## Al₄IrPdSr₂ (Amm2)
r²SCAN results
mean Bader charge (Sr): 1.35 e
mean Bader charge (Ir): -4.26 e
mean Bader charge (Pd): -3.04 e
mean Bader charge (Al): 1.15 e

## BeCl₆Mg₂ (C2/c)
r2SCAN+rVV10 results
mean Bader charge (Mg): 1.73 e
mean Bader charge (Be): 1.73 e
mean Bader charge (Cl): -0.86 e

## Ca₄LaSe₅ (I4/mmm)
r2SCAN+rVV10 results
mean Bader charge (Ca): 1.49 e
mean Bader charge (La): 1.60 e
mean Bader charge (Se): -1.51 e

## In₅NiPdSr (Imm2)
r²SCAN results
mean Bader charge (Sr): 1.41 e
mean Bader charge (Ni): -0.64 e
mean Bader charge (Pd): -1.00 e
mean Bader charge (In): 0.05 e

## Ba₂HfN₄Nb (P4mm)
r²SCAN results
mean Bader charge (Ba): 1.32 e
mean Bader charge (Hf): 2.22 e
mean Bader charge (Nb): 2.13 e
mean Bader charge (N): -1.75 e

## Ca₃Mn₂N₄ (Pnna)
r²SCAN results
mean Bader charge (Ca): 1.44 e
mean Bader charge (Mn): 1.17 e
mean Bader charge (N): -1.66 e

## N₂OSr₃Zn (P4/mmm)
r²SCAN results
mean Bader charge (Sr): 1.48 e
mean Bader charge (Zn): 0.51 e
mean Bader charge (O): -1.52 e
mean Bader charge (N): -1.72 e

## Al₃Fe₄V (P4/mmm)
r²SCAN results
mean Bader charge (V): 1.00 e
mean Bader charge (Fe): -1.49 e
mean Bader charge (Al): 1.66 e

## CaY2Si6 (P6/mmm)
r²SCAN results
mean Bader charge (Ca): 1.34 e
mean Bader charge (Y): 1.62 e
mean Bader charge (Si): -0.76 e

## double perovskite CdO₆Sr₂W (P2₁/c)
r²SCAN results
mean Bader charge (Sr): 1.64 e
mean Bader charge (Cd): 1.34 e
mean Bader charge (W): 3.13 e
mean Bader charge (O): -1.29 e

## RbMnScS3 (Cmcm)
r²SCAN results
mean Bader charge (Rb): 0.84 e
mean Bader charge (Mn): 1.12 e
mean Bader charge (Sc): 1.87 e
mean Bader charge (S): -1.28 e

## Ba₂IZn₂ (R-3m)
r2SCAN+rVV10 results
mean Bader charge (Ba): 1.20 e
mean Bader charge (Zn): -0.77 e
mean Bader charge (I): -0.87 e

## Cs₃PaPu₂Se₆ (C2/m)
r2SCAN+rVV10 results
mean Bader charge (Cs): 0.77 e
mean Bader charge (Pa): 2.08 e
mean Bader charge (Pu): 1.63 e
mean Bader charge (Se): -1.27 e

## AgCa₂Zn (Amm2)
r²SCAN results
mean Bader charge (Ca): 1.33 e
mean Bader charge (Ag): -1.49 e
mean Bader charge (Zn): -1.17 e

## BeO₆PbSi₂ (C2/c)
r²SCAN results
mean Bader charge (Pb): 1.45 e
mean Bader charge (Be): 1.77 e
mean Bader charge (Si): 3.34 e
mean Bader charge (O): -1.65 e

## Hf₃Lu₄O₁₂ (P-1)
r²SCAN results
mean Bader charge (Lu): 2.21 e
mean Bader charge (Hf): 2.71 e
mean Bader charge (O): -1.41 e

## CeNi2As2 (I4/mmm)
r²SCAN results
mean Bader charge (Ce): 1.53 e
mean Bader charge (Ni): -0.07 e
mean Bader charge (As): -0.70 e

## 6H-I₂Pb
r2SCAN+rVV10 results
mean Bader charge (Pb): 1.00 e
mean Bader charge (I): -0.50 e

## Ca₄ScSe₅ (I4/mmm)
r2SCAN+rVV10 results
mean Bader charge (Ca): 1.47 e
mean Bader charge (Sc): 1.65 e
mean Bader charge (Se): -1.51 e

## MgPt₃Zn₂ (P4/mmm)
r²SCAN results
mean Bader charge (Mg): 1.62 e
mean Bader charge (Pt): -0.99 e
mean Bader charge (Zn): 0.67 e

## AsCHfTa (P6₃mc)
r²SCAN results
mean Bader charge (Hf): 1.79 e
mean Bader charge (Ta): 1.64 e
mean Bader charge (C): -2.11 e
mean Bader charge (As): -1.32 e

## Pd₃Si₅Y₂ (Ibam)
r²SCAN results
mean Bader charge (Y): 1.73 e
mean Bader charge (Pd): -1.19 e
mean Bader charge (Si): 0.02 e

## Ni₂Pd₈Zn (C2/m)
r²SCAN results
mean Bader charge (Ni): 0.38 e
mean Bader charge (Pd): -0.17 e
mean Bader charge (Zn): 0.56 e

## Ni4PtGa (Imma)
r²SCAN results
mean Bader charge (Ni): 0.03 e
mean Bader charge (Pt): -0.52 e
mean Bader charge (Ga): 0.42 e

## Ca₆ClNPb₂ (Fm-3m)
r2SCAN+rVV10 results
mean Bader charge (Ca): 1.34 e
mean Bader charge (Pb): -2.49 e
mean Bader charge (N): -2.05 e
mean Bader charge (Cl): -1.00 e

## C₁₃H₁₂ClN₃O₄ (C2/c)
r2SCAN+rVV10 results
mean Bader charge (C): 0.15 e
mean Bader charge (H): 0.24 e
mean Bader charge (O): -1.06 e
mean Bader charge (N): -1.30 e
mean Bader charge (Cl): 3.31 e

## Pd₄Sr₅ (C2/m)
r²SCAN results
mean Bader charge (Sr): 1.23 e
mean Bader charge (Pd): -1.54 e

## NPtSbSr₂ (P4/mmm)
r2SCAN+rVV10 results
mean Bader charge (Sr): 1.43 e
mean Bader charge (Pt): -0.15 e
mean Bader charge (Sb): -1.48 e
mean Bader charge (N): -1.24 e

## Bi₂Rh₃Sn (Cmcm)
r²SCAN results
mean Bader charge (Rh): -0.54 e
mean Bader charge (Sn): 0.67 e
mean Bader charge (Bi): 0.48 e

## AuLa₆S₅ (C2/m)
r2SCAN+rVV10 results
mean Bader charge (La): 1.58 e
mean Bader charge (Au): -1.77 e
mean Bader charge (S): -1.55 e

## GaKO₄Si (P31c)
r²SCAN results
mean Bader charge (K): 0.88 e
mean Bader charge (Ga): 2.01 e
mean Bader charge (Si): 3.33 e
mean Bader charge (O): -1.55 e

## Cd₂Th (P6/mmm)
r²SCAN results
mean Bader charge (Th): 1.17 e
mean Bader charge (Cd): -0.59 e